First-principles data

FeCo2Ni (C2/m); PBE; shortest Ni–neighbor distance in the first coordination shell 2.493 Å; maximum distance from Ni to its first-shell neighbors 2.521 Å